Calculated properties

| Crystal | Symmetry | Method | Result |
|---|---|---|---|
| TaNbO2N2 | #7 | r²SCANh | computed minimum vertical gap between the valence and conduction bands 3.01 eV; crystal density 8.71 g/cm3; energy above the lowest-energy combination of other phases 0 meV per atom |
| Tl3AsS3 | R3c | HSE06 | computed minimum vertical gap between the valence and conduction bands 1.96 eV |
| GeTa2O6 | #31 | HSE06 | computed minimum vertical gap between the valence and conduction bands 2.44 eV |
| Li2MgMn3O8 | #166 | r2SCAN | computed minimum vertical gap between the valence and conduction bands 2.15 eV |